DFT results

A pair made of a germanium atom occupying an aluminum lattice site and a sulfur atom occupying a nitrogen lattice site in aluminum nitride AlN (charge +1, spin 1/2, about Cs symmetry, nucleus: Al with 4 N at 1.89 to 1.90 Å, 3.33 Å from the atom with the most spin) was studied in HSE06 hybrid DFT (remark: this charge is never the stable one), where its ²⁷Al nuclear quadrupole coupling constant (NQCC) equals 1.33 MHz, its ηQ equals 0.20, its N↑ − N↓ in the atom's Voronoi cell equals 0.014 electrons, its spin-up minus spin-down s occupation in the atom's PAW sphere equals 0.004 electrons, its atomic p spin population ρp (PAW sphere) equals 0.005 electrons and its integrated d spin density inside the atomic PAW sphere equals 0.001 electrons. Within HSE06 hybrid DFT, a pair made of a germanium atom occupying an aluminum lattice site and a nitrogen atom occupying an oxygen lattice site in α-Al2O3 (charge +1, spin 1/2, about C1 symmetry, nucleus: Al with 5 O at 1.82 to 1.98 Å and 1 N at 2.05 Å, 2.05 Å from the atom with the most spin) (remark: the sign means little, as η is near 1) is found to have a ²⁷Al nuclear quadrupole coupling constant (NQCC) of -3.74 MHz and a ηQ of 0.94.